Simulation summary

formula  case  functional  remark  molecular E_ads, negative for exothermic adsorption [eV]
clean TiN(100)  SiH2I2 adsorbed on a full inhibitor layer of butanethiol (bound by BuSH → C4H9S* + ½ H2; 5.6 per nm²), slab cell with a surface area of 1.78 nm²  rev-vdW-DF2//r2SCAN+rVV10  not checked against measurements; the reference layer relaxed to a lower form  -0.26
methylated amorphous SiO₂ as a model for SiOCH, with 2.8 Si–CH₃ nm⁻² and 1.4 OH nm⁻²  MoO2Cl2 adsorbed on a full inhibitor layer of (dimethylamino)trimethylsilane (bound by SiMe3(NMe2) + H* → SiC3H9* + C2H7N; 0.7 per nm²), slab cell with a surface area of 1.45 nm²  ωB97M-V//r2SCAN+rVV10  not checked against measurements; one patch of a glass that a learned potential made; the slab may have a lower form  -0.49
clean Mo(110)  MoO2Cl2 adsorbed on a full inhibitor layer of hexafluoroacetylacetone (enol) (bound by Hhfac → C5HO2F6* + ½ H2; 2.6 per nm²), slab cell with a surface area of 1.54 nm²  r2SCAN+rVV10  not checked against measurements; it binds more strongly between the inhibitors  -0.43
clean W(110)  (cyclopentadienyl)tris(dimethylamido)hafnium adsorbed on a full inhibitor layer of bis(dimethylamino)dimethylsilane (bound by SiMe2(NMe2)2 → SiC4H12N* + C2H6N*; 1.3 per nm²), slab cell with a surface area of 1.48 nm²  r2SCAN+rVV10  not checked against measurements  -0.76
amorphous Si₃N₄ with surface densities of 4.3 NH₂ and 4.3 NH per nm²  MoCl5 adsorbed on a full inhibitor layer of butylamine (bound by BuNH2 → C4H11N*; 1.7 per nm²), slab cell with a surface area of 1.16 nm²  rev-vdW-DF2//r2SCAN+rVV10  not checked against measurements; one patch of a glass that a learned potential made; the slab has a lower form  -1.98
clean Ru(0001)  bis(cyclopentadienyl)ruthenium adsorbed on a full inhibitor layer of 3-hexyne (bound by hexyne → C6H9* + ½ H2; 3.2 per nm²), less one molecule per cell,, slab cell with a surface area of 1.57 nm²  r2SCAN+rVV10  not checked against measurements  -0.59
amorphous Al₂O₃ surface bearing 7.2 OH groups per nm²  tricarbonyl(trimethylenemethane)ruthenium adsorbed on a full inhibitor layer of acetylacetone (enol) (bound by Hacac + OH* → C5H7O2* + H2O; 3.6 per nm²), less one molecule per cell,, slab cell with a surface area of 1.11 nm²  r2SCAN+rVV10  not checked against measurements; one patch of a glass that a learned potential made; the slab has a lower form  -0.46
clean Cu(111)  tetrakis(dimethylamido)hafnium adsorbed on a full inhibitor layer of acetylacetone (enol) (bound by Hacac → C5H7O2* + ½ H2; 2.7 per nm²), less one molecule per cell,, slab cell with a surface area of 1.48 nm²  optB88-vdW//r2SCAN+rVV10  not checked against measurements; the inhibitors move aside, over an unknown barrier  -1.21
amorphous Ta₂O₅ surface bearing 4.7 OH groups per nm²  bis(tert-butylimido)bis(dimethylamido)molybdenum adsorbed, slab cell with a surface area of 1.27 nm²  HSE06-D3(BJ)//r2SCAN+rVV10  not checked against measurements; a lower, reacted state exists; crowded by its periodic images; one patch of a glass that a learned potential made; the slab has a lower form  -2.06